DFT results

intermetallic Sr$_2$Pb [Pnma, #62] by r2SCAN+SOC (remark: The undoped crystal's own electrons and holes change the coefficient by 10 μV/K or more up to 10¹⁹ per cm³ at 600 K and up to 10²⁰ at 900 K, and the second set's often at heavier doping and lower temperature too. Those values, of which some even have their sign reversed, hang on the gap, and on giving electrons and holes the same relaxation time. r2SCAN usually makes a gap too narrow. HSE06 gives these bands a gap of 0.12 eV) -> intrinsic S$_{aa}$(900 K) -13 uV/K
Ba3P4 [Fdd2] by r2SCAN+SOC (remark: The undoped crystal's own electrons and holes change the coefficient by 10 μV/K or more up to 10¹⁸ per cm³ at 600 K and up to 10¹⁹ at 900 K, and the second set's often at heavier doping and lower temperature too. Those values, of which some even have their sign reversed, hang on the gap, and on giving electrons and holes the same relaxation time. r2SCAN usually makes a gap too narrow. HSE06 gives these bands a gap of 1.09 eV) -> S$_c$ (undoped, 300 K) 127 uV/K